DFT results

LDA run on zinc blende Sn0.5Ge0.5 finished: near-Fermi-level density of states (DOS, window half-width ≈ 0.4 eV) = 0.068 states/eV per atom, max. Γ phonon freq. (computed cell) = 233.0 cm^-1
r2SCAN+SOC run on monoclinic FeCa2N2 in C2/m (remark: not the ground state) finished: near-Fermi-level density of states (DOS, window half-width ≈ 0.4 eV) = 0.218 states/eV per atom, maximum local spin moment = 1.742 Bohr magnetons, max. abs. orbital moment on a single atom = 0.030 Bohr magnetons
mBEEF run on trigonal Mo3TiSe2Te6 in P3m1, +2% uniaxial strain along [1-100] finished: near-Fermi-level density of states (DOS, window half-width ≈ 0.4 eV) = 0.236 states/eV per atom
PBEsol run on trigonal Al3Cu2 in P-3m1 finished: near-Fermi-level density of states (DOS, window half-width ≈ 0.4 eV) = 0.257 states/eV per atom, max. Γ phonon freq. (computed cell) = 356.9 cm^-1
rev-vdW-DF2 run on monoclinic AlHf2N in C2/m finished: near-Fermi-level density of states (DOS, window half-width ≈ 0.4 eV) = 0.357 states/eV per atom
r2SCAN+rVV10 run on Ti3Fe2Zn in P4/mmm finished: near-Fermi-level density of states (DOS, window half-width ≈ 0.4 eV) = 0.466 states/eV per atom
MS-PBEl run on monoclinic Ti6Zr3CN2 in C2/m finished: near-Fermi-level density of states (DOS, window half-width ≈ 0.4 eV) = 0.691 states/eV per atom, ZrTi2N–ZrTi2C mixing energy (Cmmm endmembers as reference) = -3.188 meV atom⁻¹
HSEsol run on orthorhombic VNbN2 in Pmm2, 3 + 3 superlattice finished: near-Fermi-level density of states (DOS, window half-width ≈ 0.4 eV) = 0.090 states/eV per atom